{"formula": "trigonal ordered MgBr1.5I0.5", "sg": "P3m1", "case": "uniaxial strain ε = +1.5% along [11-20]", "xc": "GW (G0W0 from PBE)", "calculated bandgap [eV]": 4.7}
{"formula": "orthorhombic Ta6HfC7", "sg": "Immm", "xc": "r2SCAN+rVV10", "average volume per atom [Å^3/atom]": 11}
{"formula": "TiNbSiGe", "sg": "Pmmm", "case": "+2% uniaxial strain along [001]", "xc": "DFT (PBEsol)", "maximum first-shell bond length around germanium [Å]": 3.026, "average transverse strain [%]": -0.753}
{"formula": "orthorhombic ordered Ge0.2Si0.8", "sg": "Imma", "xc": "DFT (PBE)", "CBM effective mass [m_0]": 0.25}